First-principles data

1. C6H12N2O6P2Zn2 [P2_1/c, monoclinic]: r2SCAN+rVV10 band gap pressure coefficient 124 meV/GPa, calculated bandgap volume deformation potential α_V -2.80 eV, calculated slope of the minimum direct gap vs. ln(V/V_0) -2.58 eV, B 22.6 GPa
2. FeSb2 [I4/mcm]: r2SCAN meta-GGA calculated VBM–CBM gap 0.00 eV; vs experiment: FeSb2 (Pnnm): band gap 0.05 eV